CrNi2Ir2 (space group Immm) by r2SCAN meta-GGA => electronic density of states at the Fermi level N(EF) 1.18 per eV per atom
SrCuGe (space group #109) by r2SCAN meta-GGA => electronic density of states at the Fermi level N(EF) 0.42 per eV per atom